Calculations on ZnUO4 (P21/c) with r2SCANh yield a heat of formation of -2.75 eV/atom.
Calculations on triclinic AuBa7Cu8O48Si16 (P1, triclinic) with HSE (remark: the magnetic order is undecided) yield a magnetic moment of 0.01 μ_B/atom.
Calculations on orthorhombic IrLa2Si3 (Fmmm, orthorhombic) with r2SCAN+rVV10 yield a volume of 21.6 Å³/atom.
With r²SCAN, we obtain for cubic Ag24In7Si (Pm-3m, cubic) a magnetic moment of 0.00 μ_B/atom.
With GGA-PBEsol, we obtain for rhombohedral Hf2N4YZr (R-3m, rhombohedral) a bulk modulus K of 249 GPa.
With RPBE, we obtain for a cubic N3OZr3(100) slab (I-43m, cubic) a CO adsorption energy (RPBE) of -0.45 eV.
With r²SCAN, we obtain for hexagonal CTc (P-6m2, hexagonal) a volume of 9.8 Å³/atom.
Calculations on a rhombohedral F3H2RbSi(0001) slab (R3m, rhombohedral) with r2SCAN+rVV10 yield a surface energy γ of 0.05 J/m2.
Calculations on monoclinic AlCd2LiS4 (P21, monoclinic) with r2SCAN+rVV10 yield a G-modulus of 19 GPa and an E of 50 GPa.
With HSE, we obtain for monoclinic ordered Hf0.5Ti0.5O2 (C2/m, monoclinic) a computed direct band gap of 4.35 eV.
With r²SCAN, we obtain for rhombohedral GeN4Ti5 (R-3m, rhombohedral) a theoretical density of 5.63 g/cm³, a formation energy ΔE_cp relative to the most competing phases of 46 meV per atom, a cohesive energy of the solid of 6.29 eV/atom and a density of states at the Fermi level of 0.52 per eV per atom.
Calculations on RaHfSe3 (P63/mmc) with r²SCAN yield a heat of formation of -1.88 eV/atom.